* Th9B2C4 (space group P2/m): DFT (r2SCAN) mean atomic volume 22.3 A^3/atom